DFT results

We ran HSE06 on a neutral molybdenum-site vacancy (8-fold site) in MoTi (space group Pmmn, #59) (supercell of 32 atoms, under titanium-rich conditions) (remark: doubtful: it includes the strain energy of another functional's geometry) and found that its E$_f$ is 2.64 eV.